Simulation summary

At the r2SCAN level, zinc orthovanadate in P2₁/c shows a formation energy per atom of -2.13 eV per atom.
At the r2SCAN level, Cs₂MgO₂ in Ibam shows a shear modulus μ of 8 GPa and a Young's modulus (Y) of 23 GPa.
At the the study of a defect (r2SCAN, against HSE06's band edges) level, substitutional iron on the aluminum site in CuZnAl₂Si₃BN₈ in Pc shows a mid-gap defect formation energy in the most favourable chemical-potential limit of 0.17 eV.
According to r2SCAN, ErNi₂B₂ in C2/c has a shear modulus μ of 74 GPa and a Young's modulus (Y) of 196 GPa.
At the r2SCAN+rVV10, for its lowest face level, Bi₂In₁₃Se₂₁ in R-3 shows a specific surface energy of 0.12 J/m^2 and a work function of 4.86 eV.
According to r2SCAN+rVV10, Li4Ho3ScTe8 in R-3m has a shear modulus μ of 25 GPa and a Young's modulus (Y) of 61 GPa.
At the HSE06 level, ordered Ge₀.₁₂₅Si₀.₈₇₅ in R-3m shows a calculated Eg (direct) of 1.08 eV, a calculated energy gap including spin-orbit interaction of 1.05 eV, a ρ of 2.73 g cm⁻³ and a formation energy with respect to competing phases of 6 meV atom⁻¹.
According to r2SCAN, lithium stannate in C2/m has a magnetic moment of 0.00 Bohr magnetons per atom.